Computed values

r²SCAN gives an O atom (bonded to 1 In, 2 Ga and 1 Zn; 3.71 Å from the defect) at an O vacancy (charge 0; the missing O was bonded to 2 Ga and 1 Zn; nearest metals Ga at 1.6 Å, Zn at 1.7 Å, Ga at 2.2 Å, Ga at 2.6 Å and In at 3.3 Å) in amorphous In-Ga-Zn-O (In:Ga:Zn = 1:4:1) (remark: such values missed their lab check; a learned potential made the glass; the sign means little, as η is near 1) a nuclear quadrupole coupling constant C_Q of ¹⁷O of 1.71 MHz and an EFG asymmetry parameter η of 0.94.

HISS predicts that Mn on B's site in cubic BAs (F-43m) (net spin 4 μB at charge 0 and 5 μB at charge -1) has a configuration-coordinate difference ΔQ between the q = 0 and q = -1 equilibrium geometries of 1.28 amu^½ Å and a ΔR$_{max}$ between charge states 0 and -1 of 0.07 Å.